one N atom replacing one O atom in a-InGaZnO₄ at a reduced density of 5.24 g/cm³, charge -1, as a nitride ion, with N bonded to Ga at 1.89 Å, In at 2.18 Å, In at 2.19 Å, In at 2.23 Å
functional: r²SCAN
remark: a learned potential made the glass
highest harmonic LVM wavenumber of the defect in a rigid host: 653 1/cm
Bader partial charge on that nitrogen: -1.56 e